Simulation summary

| crystal | space group | method | remark | specific surface energy [J/m^2] |
|---|---|---|---|---|
| NiGa₇(BF₄)₈ (1̄11) | No. 1 | r2SCAN | perhaps lowered by a distortion | 0.09 |